r2SCAN meta-GGA gives YNi₄Ga (#65) a density of 7.90 g/cm³, an energy above competing phases of -28 meV/atom, a cohesive energy of 4.73 eV/atom and a states at Fermi level of 0.47 per eV per atom.
HSE06 hybrid DFT gives Na₂CeCl₆ (#148) a calculated band gap of 3.30 eV.
r2SCAN meta-GGA predicts that RbTaF₆ (#194) has a calculated band gap of 7.22 eV.
r²SCAN+rVV10 gives Tl2Pb2Si2O7 (P-3m1) a bulk modulus of 54 GPa.
DFT (PBE) predicts that Cs₄PdSn₄ (#86) has a formation energy of -0.33 eV per atom.
r²SCAN+rVV10 gives RbMn₂CuAs₂ (#129) a formation energy of -0.42 eV per atom.
r2SCAN meta-GGA gives PuMn₂Ge₂ (#139) a volume of 18.5 Å³ per atom.
r2SCAN meta-GGA predicts that BaBe₃O₄ (#190) has a density of 4.38 g/cm³ and a cohesive energy of 6.03 eV/atom.